## Mg2AsI (space group R3m)
PBE+D3(BJ) results
lowest optical-branch frequency at the BZ center (negative for an imaginary mode): 40.48 cm⁻¹

## In4P2AsSb (space group P-4m2), at 4 GPa
MACE-MPA-0 (machine-learned potential) results
lowest optical-branch frequency at the BZ center (negative for an imaginary mode): 42.02 cm⁻¹

## BaSeS (space group Cc)
MACE-MPA-0 (machine-learned potential) results
lowest optical-branch frequency at the BZ center (negative for an imaginary mode): 41.58 cm⁻¹

## TiMoN₂ (space group R-3m)
PET-OMat-S (machine-learned potential) results
lowest optical-branch frequency at the BZ center (negative for an imaginary mode): -122.7 cm⁻¹

## ordered ScGa₀.₅Al₀.₅O₃ (space group Cm)
SevenNet-l3i5+D3(BJ) (machine-learned potential) results
lowest optical-branch frequency at the BZ center (negative for an imaginary mode): 67.72 cm⁻¹

## Cd4Te3Se (space group P-43m), +1.5% biaxial strain in the (111) plane
DFT-LDA results
lowest optical-branch frequency at the BZ center (negative for an imaginary mode): 37.12 cm⁻¹

## RbHgSe (space group Cmcm)
MACE-MPA-0 (machine-learned potential) results
lowest optical-branch frequency at the BZ center (negative for an imaginary mode): -90.92 cm⁻¹

## ordered Sn₀.₂₅Si₀.₇₅ (space group P-4m2), using the GeSi₃ cell parameters
GFN1-xTB (tight binding) results
lowest optical-branch frequency at the BZ center (negative for an imaginary mode): 27.90 cm⁻¹

## AlGa₅Se₆, sheet, biaxially strained in plane by -0.75%
PET-MAD-S 1.6+D3(BJ) (machine-learned potential) results
lowest optical-branch frequency at the BZ center (negative for an imaginary mode): 55.03 cm⁻¹

## NiTi₂ (space group Fm-3m)
GGA-PBEsol results
lowest optical-branch frequency at the BZ center (negative for an imaginary mode): 227.9 cm⁻¹

## VIrSi (space group P-62m)
PET-OMat-S (machine-learned potential) results
lowest optical-branch frequency at the BZ center (negative for an imaginary mode): 86.72 cm⁻¹

## InGa2As3 (space group I-4m2), -1.6% biaxial strain in the (001) plane
RPBE results
lowest optical-branch frequency at the BZ center (negative for an imaginary mode): 56.37 cm⁻¹

## heazlewoodite-type trinickel diselenide
GGA-PBEsol results
lowest optical-branch frequency at the BZ center (negative for an imaginary mode): 158.2 cm⁻¹

## PbSi₄ (space group R3m)
PET-OMat-S (machine-learned potential) results
lowest optical-branch frequency at the BZ center (negative for an imaginary mode): 30.76 cm⁻¹

## L12 Co₃Pt, at 5 GPa
SevenNet-l3i5 (machine-learned potential) results
lowest optical-branch frequency at the BZ center (negative for an imaginary mode): -36.40 cm⁻¹

## GdYAs₂ (space group R-3m)
PET-OMat-S (machine-learned potential) results
lowest optical-branch frequency at the BZ center (negative for an imaginary mode): 104.1 cm⁻¹

## 4H-Ge (space group P63/mmc), +0.75% biaxial strain in the (0001) plane
GGA-PBE results
lowest optical-branch frequency at the BZ center (negative for an imaginary mode): 46.96 cm⁻¹

## PbTi₂SnO₆ (space group P4/mmm), at 12 GPa
GGA-PBE results
lowest optical-branch frequency at the BZ center (negative for an imaginary mode): -150.2 cm⁻¹

## NiPdSi₂ (space group P2₁)
PET-OMat-S (machine-learned potential) results
lowest optical-branch frequency at the BZ center (negative for an imaginary mode): 77.38 cm⁻¹

## L12 LaPd₃ (space group Pm-3m), (001) biaxial strain, ε = -2%
PET-MAD-S 1.6 (machine-learned potential) results
lowest optical-branch frequency at the BZ center (negative for an imaginary mode): 91.49 cm⁻¹

## ordered Sc₀.₅In₀.₅N (space group R-3m)
GGA-PBE results
lowest optical-branch frequency at the BZ center (negative for an imaginary mode): 97.06 cm⁻¹
average electronic part of the relative permittivity: 9.971
polarization-averaged long-wavelength refractive index: 3.158

## cubic Laves phase ZrMo₂, (001) biaxial strain, ε = -0.8%
GGA-PBEsol results
lowest optical-branch frequency at the BZ center (negative for an imaginary mode): 169.4 cm⁻¹

## Pt2AgCu3 (space group Pm)
MACE-MPA-0 (machine-learned potential) results
lowest optical-branch frequency at the BZ center (negative for an imaginary mode): 61.47 cm⁻¹

## Ca2AuAlO4 (space group P4/mmm)
MACE-MPA-0 (machine-learned potential) results
lowest optical-branch frequency at the BZ center (negative for an imaginary mode): -181.7 cm⁻¹

## ferruccite (NaBF4) (space group Cmcm), +1.2% shear strain between [010] and [001]
GGA-PBEsol results
lowest optical-branch frequency at the BZ center (negative for an imaginary mode): 41.69 cm⁻¹
average electronic part of the relative permittivity: 1.781
polarization-averaged long-wavelength refractive index: 1.335
experiment: unstrained NaBF4 (Cmcm): refractive index = 1.301 (at 589 nm, least principal value)

## SnGeSi₄ (space group P3m1)
r2SCAN meta-GGA results
lowest optical-branch frequency at the BZ center (negative for an imaginary mode): 64.14 cm⁻¹

## SbBN₂ (space group R3m)
PET-OMat-S (machine-learned potential) results
lowest optical-branch frequency at the BZ center (negative for an imaginary mode): 183.2 cm⁻¹

## Sr₂ZrGeS₆ (space group P-3m1)
SevenNet-0 (machine-learned potential) results
lowest optical-branch frequency at the BZ center (negative for an imaginary mode): -95.38 cm⁻¹

## C, sheet, -1.2% biaxial strain in its plane
LCBOP (force field) results
lowest optical-branch frequency at the BZ center (negative for an imaginary mode): 809.9 cm⁻¹

## Hf4TiTa5Si6 (space group P3)
PET-OMAD-S (machine-learned potential) results
lowest optical-branch frequency at the BZ center (negative for an imaginary mode): 58.22 cm⁻¹

## antimony(III) telluride (Sb₂Te₃) (space group R-3m)
r2SCAN+D4 results
lowest optical-branch frequency at the BZ center (negative for an imaginary mode): 47.12 cm⁻¹

## ordered HfGa₀.₇₅Al₀.₂₅ (space group Pmmm)
MACE-MPA-0 (machine-learned potential) results
lowest optical-branch frequency at the BZ center (negative for an imaginary mode): 23.06 cm⁻¹